crystal & symmetry & functional & result \\
\hline
bcc Hg & - & r2SCAN & mercury 5d occupation number per atom 10; mercury 5d band centre (filled states only, Fermi level at zero) -6.82 eV \\
Au$_8$Sn$_3$Bi$_3$ & #12 & r2SCAN & bismuth 6s occupation number per atom 1.9; bismuth 6s band centre (filled states only, Fermi level at zero) -11.09 eV; bismuth 6p occupation number per atom 3.2; bismuth 6p band centre (filled states only, Fermi level at zero) -3.35 eV \\
Th$_4$P$_3$N$_2$ & #12 & r2SCAN & nitrogen 2p occupation number per atom 3.8; nitrogen 2p band centre (filled states only, Fermi level at zero) -3.65 eV \\
Y$_2$Pd$_4$Al$_3$ & #64 & r2SCAN & yttrium 4d occupation number per atom 1.9; yttrium 4d band centre (filled states only, Fermi level at zero) -2.61 eV; palladium 4d occupation number per atom 9.3; palladium 4d band centre (filled states only, Fermi level at zero) -3.75 eV; aluminum 3p occupation number per atom 2.3; aluminum 3p band centre (filled states only, Fermi level at zero) -3.12 eV \\
ScAl$_2$CON & #166 & r2SCAN & scandium 3d occupation number per atom 1.4; barycentre of the filled part of the Sc 3d band referenced to the valence band edge E$_v$ -4.94 eV; aluminum 3p occupation number per atom 1.1; barycentre of the filled part of the Al 3p band referenced to the valence band edge E$_v$ -5.92 eV; carbon 2p occupation number per atom 3.8; barycentre of the filled part of the C 2p band referenced to the valence band edge E$_v$ -2.71 eV \\
Y$_2$Zr$_4$Al$_3$N$_3$ & #15 & r2SCAN & yttrium 4d occupation number per atom 1.8; yttrium 4d band centre (filled states only, Fermi level at zero) -2.63 eV; zirconium 4d occupation number per atom 2.8; zirconium 4d band centre (filled states only, Fermi level at zero) -2.78 eV; aluminum 3p occupation number per atom 2.4; aluminum 3p band centre (filled states only, Fermi level at zero) -2.64 eV \\
Sc$_3$ZrTi$_2$N$_6$ & #12 & r2SCAN & scandium 3d occupation number per atom 1.5; scandium 3d band centre (filled states only, Fermi level at zero) -4.12 eV; zirconium 4d occupation number per atom 2.3; zirconium 4d band centre (filled states only, Fermi level at zero) -4.65 eV; titanium 3d occupation number per atom 2.4; titanium 3d band centre (filled states only, Fermi level at zero) -3.82 eV \\
SrYPd$_4$In$_2$ & #187 & r2SCAN & indium 5p occupation number per atom 2.2; indium 5p band centre (filled states only, Fermi level at zero) -2.70 eV \\
Hf$_2$CoRu$_5$B$_2$ & #127 & r2SCAN & hafnium 5d occupation number per atom 2.8; hafnium 5d band centre (filled states only, Fermi level at zero) -2.93 eV; cobalt 3d occupation number per atom 7.4; cobalt 3d band centre (filled states only, Fermi level at zero) -3.45 eV; ruthenium 4d occupation number per atom 7.3; ruthenium 4d band centre (filled states only, Fermi level at zero) -2.78 eV \\
YMg$_5$Ag & #63 & r2SCAN & yttrium 4d occupation number per atom 2.7; yttrium 4d band centre (filled states only, Fermi level at zero) -1.48 eV; silver 4d occupation number per atom 9.8; silver 4d band centre (filled states only, Fermi level at zero) -5.53 eV \\
CaPd$_6$Au$_5$ & #71 & r2SCAN & palladium 4d occupation number per atom 9.5; palladium 4d band centre (filled states only, Fermi level at zero) -1.99 eV; gold 5d occupation number per atom 9.7; gold 5d band centre (filled states only, Fermi level at zero) -3.84 eV \\
BaNiRhSb$_2$ & #119 & r2SCAN & antimony 5s occupation number per atom 1.7; antimony 5s band centre (filled states only, Fermi level at zero) -9.92 eV; antimony 5p occupation number per atom 3.8; antimony 5p band centre (filled states only, Fermi level at zero) -3.43 eV \\
RbFeF4 & P4/mbm & r²SCAN+U & rubidium 4p occupation number per atom 6.0; barycentre of the filled part of the Rb 4p band referenced to the valence band edge E$_v$ -7.72 eV; iron 3d occupation number per atom 5.5; barycentre of the filled part of the Fe 3d band referenced to the valence band edge E$_v$ -5.15 eV; fluorine 2p occupation number per atom 5.7; barycentre of the filled part of the F 2p band referenced to the valence band edge E$_v$ -2.25 eV \\
C12H17Cl2N2O3Re & P1 & r²SCAN+rVV10 & nitrogen 2p occupation number per atom 3.4; barycentre of the filled part of the N 2p band referenced to the valence band edge E$_v$ -6.34 eV; hydrogen 1s occupation number per atom 0.6; barycentre of the filled part of the H 1s band referenced to the valence band edge E$_v$ -5.63 eV; rhenium 5d occupation number per atom 4.7; barycentre of the filled part of the Re 5d band referenced to the valence band edge E$_v$ -3.90 eV \\
Sr2CrCl6 & P21/c & r²SCAN+U+rVV10 & chromium 3d occupation number per atom 4.6; barycentre of the filled part of the Cr 3d band referenced to the valence band edge E$_v$ -2.11 eV; chlorine 3p occupation number per atom 5.7; barycentre of the filled part of the Cl 3p band referenced to the valence band edge E$_v$ -3.81 eV \\
La$_2$Pt$_4$Si$_3$Sb & #115 & r2SCAN & lanthanum 5d occupation number per atom 2.2; lanthanum 5d band centre (filled states only, Fermi level at zero) -2.97 eV; lanthanum 4f occupation number per atom 0.2; lanthanum 4f band centre (filled states only, Fermi level at zero) -2.33 eV; platinum 5d occupation number per atom 8.9; platinum 5d band centre (filled states only, Fermi level at zero) -4.13 eV \\